Formula, Space group, Case, Method, Remark, Result
AlHf2Ni2 (100), "P4/mbm, tetragonal", 7.0 Å film, GGA-PBE, -, average DOS within approximately ±0.2 eV of the Fermi level 0.778 states/eV per atom
O4SiSn, "C222_1, orthorhombic", -, GGA-PBEsol, without LO-TO splitting, maximum zone-center phonon frequency (no LO-TO splitting) 1035 1/cm
germanium monohydride, "P-3m1, trigonal", "atomically thin sheet, 3 layers", DFT-LDA, -, cleavage energy 0.16 J m-2
CGe3 (11-20), "P-6m2, hexagonal", 5.4 Å film, r²SCAN, doubtful: it includes the strain energy of another functional's geometry, surface energy σ 0.35 J m-2